First-principles data

Crystal  Space group  Case  Functional  Remark  Result
amorphous In-Zn oxide (In:Zn = 1:1)  -  In atom (neighbours O at 2.11, 2.12, 2.15 and 2.15 Å; H at 1.88 Å; nearest metal In at 3.19 Å; 1.88 Å from the defect) at interstitial H (charge -1; as H on metal; nearest metals In at 1.9 Å, In at 2.0 Å, In at 2.6 Å, In at 3.2 Å and In at 3.5 Å)  r2SCAN meta-GGA  not checked against measurements; a learned potential made the glass; usually not the lowest form at this charge; without the cell's charged background, about 0.2 eV higher per unit of positive charge; with the core hole its sign may differ  initial-state contribution to the In 1s binding energy shift from the average over In atoms in the defect-free film 0.05 eV; initial-state ΔBE(In 1s) vs. the same atom without the defect -0.36 eV
NO on CH₃-precovered Ru(0001) (5.9 CH₃/nm²)  -  1.02 nm² cell  r²SCAN+rVV10//rev-vdW-DF2  the same calculation in rev-vdW-DF2 missed its lab check on clean surfaces  E_ads (negative if bound) -2.85 eV; adsorption energy difference from the bare surface (positive if weaker) 0.05 eV
In₂O₃ in the amorphous state  -  O atom (bonded to 4 In at 2.11 to 2.26 Å) (the higher in coupling of 2 such), defect-free, quenched sample 6  r²SCAN with semicore states  such values missed their lab check; a learned potential made the glass  nuclear quadrupole coupling constant C_Q of ¹⁷O -0.96 MHz
SiH₃N(CH₃)₂/Si-terminated CoSi₂(111) with an Co precoverage of 5.4 nm⁻²  -  1.12 nm² cell  rev-vdW-DF2  an adsorbed state may be short-lived; it may split as it lands  smallest bond length between N of the adsorbate and Co of the surface 2.03 Å; smallest bond length between Si of the adsorbate and Co of the surface 2.31 Å; shortest bond between an Si atom of the adsorbate and an Si atom of the surface 2.70 Å; smallest bond length between H of the adsorbate and Co of the surface 1.52 Å; d(C–N) in the adsorbate 1.49 Å; d(N–Si) in the adsorbate 1.86 Å
Si-Ge bond oxidation by H₂O₂ + HCl in water (SiGe, cluster model SiH(GeH₃)₂-GeH₃)  -  3 further explicit waters, etchant at 1 mol/L, its parts already together, one-step oxidation  LC-ωPBE-D3(BJ)/SMD//B3LYP-D4  this method missed its lab check  free energy of the pre-reaction complex with respect to the isolated reactants at 25 °C 24.6 kJ/mol; GTS − G_reactants (separated reactants) for forming Si-O and Ge-O, breaking Si-Ge and O-O and transferring 2 H, at 25 °C 160.2 kJ/mol; ΔGPC relative to isolated reactants (T = 25 °C) -392.9 kJ/mol
SiZr₂  I4/mcm, no. 140  chemical (antisite) disorder, long-range order parameter 0.74, where 1 is ordered and 0 random  DFT (PBEsol)  -  d_min(Si–Si) 2.35 Å; shortest Si–Zr distance 2.51 Å; d_min(Zr–Zr) 2.64 Å
hydrogen-passivated Si(100)-2×1 surface with one H bonded to each dimer Si atom  -  reaction Si-H* + SiH2(NHtBu)2 → Si-SiH2(NHtBu)* + tBuNH2 (ligand exchange on a hydrogen-ended surface), 1.18 nm² cell  HSE06-D3(BJ)//r²SCAN+rVV10 with a ωB97M-V cluster correction  not checked against measurements  energy change on reactant adsorption (adsorbed minus separated) -0.68 eV; overall reaction energy ΔE (isolated reactants → isolated products) 0.27 eV; energy of the adsorbed products relative to the separated reactants, prior to desorption -0.06 eV; energy change on desorption of the product molecule (adsorbed → gas) 0.33 eV
reactant adduct in the vapor-phase ligand-exchange step Al(CH₃)₂Cl + SiH₂I₂ → Al(CH₃)₂I + SiH₂ClI  -  singlet  PW6B95-D3(BJ)//ωB97X-D3(BJ)  not checked against measurements  enthalpy change from the free reactants at 298 K -35.7 kJ/mol
hydroxylated wurtzite ZnO(0001), with 5.6 bridging OH per nm²  -  recoil ejection of Zn from the surface, kick along the outward normal to the Zn atom, which has 4 Zn-O bonds to the surface and lies 2.37 Å below the highest atom, 1.08 nm² cell at 0 K  HSE06 on r²SCAN geometries  not checked against measurements  E_removal (neutral Zn to infinite separation, unrelaxed) 7.97 eV
Cl diffusion along the coincidence interface of Mo(110) with bcc Ta(110)  -  matched at 9:8 surface cells, rotated by 19.5°, Ta strained by 1.1% and 1.1%  DFT (PBEsol)  the same calculation in r2SCAN missed its lab check; an idealized interface; metastable, as the host can rebuild around the defect; the defect probably lies lower away from the interface; an atom of the conductor has entered the other material  energy barrier for Cl interstitial or interstitialcy migration along [1̄11] 0.61 eV; energy barrier for Cl interstitial or interstitialcy migration along [11̄2] 0.61 eV
a regular Si atom (as a self-trapping site) near the interface of amorphous HfO2 on amorphous SiO2  -  2.9 Å into the amorphous SiO2 from interface 1, at a site bonded to 4 O  HSE06 hybrid DFT  one site in one model; one charge is only metastable; a nearby site is lower; not converged with the cell's size; this method missed its lab check  thermodynamic charge-state transition energy (0/-2) measured from the valence band top of amorphous HfO₂ 5.99 eV; trap level (0/-2) below EC of a-HfO₂ -0.43 eV; thermodynamic charge-state transition energy (0/-2) measured from the valence band top of amorphous SiO₂ 6.78 eV; trap level (0/-2) below EC of a-SiO₂ 0.69 eV; thermodynamic charge-state transition energy (-1/-2) measured from the valence band top of amorphous HfO₂ 5.69 eV; trap level (-1/-2) below EC of a-HfO₂ -0.13 eV
Nd-doped wurtzite GaN with Nd on 33.3% of cation sites  -  stress-free, one quasi-random Ga32Nd16N48 cell  DFT (PBEsol)  not checked against measurements  static dielectric constant perpendicular to c at fixed strain 14.16; c-axis static dielectric constant, strain-clamped 17.46
non-crystalline In-Ga oxide of metal composition In:Ga = 3:1  -  O atom (neighbours In at 2.17 Å (which has 5 O), In at 2.19 Å (5 O), In at 2.26 Å (4 O), In at 2.32 Å (5 O); 2.41 Å from the defect) at an O vacancy (charge 0; the missing O was bonded to 3 In; nearest metals In at 1.6 Å, In at 1.8 Å, In at 2.3 Å, Ga at 3.6 Å and In at 3.8 Å)  r2SCAN meta-GGA  not checked against measurements; a learned potential made the glass; with the core hole its sign may differ  initial-state contribution to the O 1s binding energy shift from the average over O atoms in the defect-free film 0.68 eV; initial-state ΔBE(O 1s) vs. the same atom without the defect 0.45 eV
zincblende GaP  -  oxygen–hydrogen defect pair (O_{P}–Hᵢ), charge +2, atom: P with 4 Ga at 2.31 to 2.42 Å, 2.8 Å from the defect  r²SCAN ΔSCF  such values missed their lab check, which had only other elements; one k-point can split like atoms by about 0.3 eV  change in phosphorus 2p binding energy from its perfect-crystal value 0.77 eV; initial-state contribution to the P 2p core-level shift relative to the perfect crystal 0.80 eV; final-state relaxation contribution to the P 2p BE shift from the perfect-lattice value -0.03 eV
N dangling bond (backed by two Ga and one Al) near the interface of SiO₂ on the polar faces of Al₀.₂₅Ga₀.₇₅N  -  0.8 Å into the Al0.25Ga0.75N from interface 2, the N face, (000-1), of Al0.25Ga0.75N against SiO2, total charge 0, reaction: N-H + H′2 → N-H′ + HH′  r2SCAN meta-GGA  one path at one site in one model; not checked against measurements  forward reaction barrier 2.17 eV; reverse barrier 2.17 eV; energy change of the reaction (products minus reactants) 0.00 eV
sapphire (Al₂O₃)  -  tantalum incorporated on the aluminum sublattice (TaAl), net spin 3 μB at charge -1 and 2 μB at charge -2  HISS  this method missed its lab check  (-/2-) level relative to the valence band maximum 8.65 eV; (-/2-) level's depth below the conduction band minimum 0.80 eV
amorphous 2:3:1 indium-gallium-zinc oxide  -  In atom (bonded to 6 O; 3.50 Å from the defect) at an O vacancy with one H 2.5 Å away (charge -1; as H on metal; the missing O was bonded to 2 In, 1 Ga and 1 Zn; the metals nearest to the vacant site are In at 1.6 Å, Ga at 1.7 Å, Zn at 2.3 Å, In at 2.6 Å and In at 3.5 Å)  r2SCAN meta-GGA  such values missed their lab check, which had only other elements; a learned potential made the glass; metals trap two of the electrons, and in HSE06 such forms are almost never as stable as charge +1  QCC C_Q for In-115 -86 MHz; EFG asymmetry parameter η 0.33
amorphous 3:1:2 indium-gallium-zinc oxide  -  nearest metal to an H on metal at an O vacancy holding one H (charge +1)  HSE06 ΔSCF on r²SCAN geometries  not checked against measurements; a learned potential made the glass; some sites include a lasting rearrangement of the glass  1-standard-deviation spread of the Zn 2p XPS chemical shift over the 9 sites at which that atom is zinc 0.18 eV
hydroxylated hexagonal La₂O₃(0001) (10.0 OH/nm²)  -  Cl atom (bonded to Mo; accepting an H bond from O) of intact adsorbed MoO2Cl2, coverage 0.83 per nm²  PBEsol ΔSCF on r²SCAN+rVV10 geometries  not checked against measurements; one of several forms of this termination; the surface is metastable, as it has a lower form; partly dissociated, with a bond stretched by over 18%; a bond of the surface opens; a little less sure, as it converged slowly  Cl 2p3/2 XPS chemical shift referenced to the Cl atom bonded to Mo in the free MoO₂Cl₂ molecule -4.42 eV
NH₂ on PF₃-precovered Rh(111) (3.0 PF₃/nm²)  -  1.01 nm² cell  r²SCAN+rVV10//rev-vdW-DF2  the same calculation in rev-vdW-DF2 missed its lab check on clean surfaces; the slab's lower magnetic state isn't used  formation energy with NH₃(g) and H₂(g) as reference states -0.63 eV; adsorption energy difference from the bare surface (positive if weaker) -0.05 eV
InMe3 adsorbed on bare monoclinic ZrO2(001)  -  coverage 0.93 per nm², intact  ωB97M-V//r²SCAN+rVV10  not checked against measurements; the surface is metastable, as it has a lower form  adsorption energy E_ads (negative = exothermic) -1.57 eV
Al(CH₃)₃ adsorbed on the Mo(110) surface precovered with 8.0 × 10^14 Cl atoms/cm²  -  1.12 nm² cell  rev-vdW-DF2  this method missed its lab check on clean surfaces  E_ads (negative if bound) -0.50 eV
F interstitial in amorphous In-Ga-Zn-O (In:Ga:Zn = 2:2:1)  -  charge -1, as a fluoride ion, with F bonded to Zn at 2.00 Å, In at 2.20 Å, In at 2.47 Å  r2SCAN meta-GGA  a learned potential made the glass  highest harmonic wavenumber of the defect with the host atoms frozen 375 1/cm; Bader charge on that F atom -0.80 e
InGaZnO₄ (amorphous, quench rate = 3 K/ps)  -  Ga atom (neighbours O at 1.79, 1.84 and 1.84 Å; nearest metal Ga at 3.01 Å; 2.02 Å from the defect) with the most spin in its sphere at an O vacancy holding one H (charge 0; as H on metal; the missing O was bonded to 1 In, 1 Ga and 2 Zn; nearest metals Ga at 2.0 Å, In at 2.1 Å, Zn at 2.1 Å, Ga at 2.9 Å and Zn at 3.3 Å)  LAK on r²SCAN geometries  a learned potential made the glass; this form is never the stable one in HSE06  integrated s spin density within the atom's PAW sphere 0.066 electrons; p-projected spin density integrated over the atomic PAW sphere 0.089 electrons; spin-up minus spin-down d occupation in the atom's PAW sphere 0.009 electrons